Calculated properties

In2 Sr3 Zn1 (No. 65) by r2SCAN meta-GGA => elastic modulus c44 27.8 GPa, elastic modulus c55 29.9 GPa, elastic modulus c66 1.0 GPa
MgVSn4 (I4/mcm) by r2SCAN meta-GGA => elastic modulus c11 107 GPa, elastic modulus c12 40.9 GPa, elastic modulus c13 38.8 GPa, elastic modulus c33 114 GPa, elastic modulus c44 32.5 GPa, elastic modulus c66 34.7 GPa